First-principles data

## Ba3B2N4 in P212121
HSE results
computed lowest direct bandgap: 3.74 eV

## Mg2ZnSeS2 in Cmc21
HSE results
computed lowest direct bandgap: 3.81 eV

## CaGeN2 in I-42d
G0W0 with spin-orbit coupling results
computed bandgap: 4.36 eV

## FeBeB in Cmcm
r²SCAN results
elastic shear modulus: 149 GPa
Young's modulus: 353 GPa

## In2AsP in P-4m2
HSE results
computed lowest direct bandgap: 0.83 eV
computed fundamental gap including spin–orbit effects: 0.74 eV
ρ: 5.15 g/cm^3
decomposition energy ΔEd (compound minus competing phases): 7 meV per atom

## intermetallic Cu3Ga(0001) surface in P63/mmc
the study of adsorption in HSE06+D4 (starting from r2SCAN's structures) results
S* adsorption energy ΔE_ads (hybrid DFT, HSE06+D4): -1.14 eV

## CaZrPd2 in P4/mmm, (110) surface
r²SCAN results
surface energy: 1.09 J/m2

## Rb6Si2O7 in P21/c, neutral vacancy on the O sublattice (V_{O}), O-rich
r²SCAN results
formation energy: 6.01 eV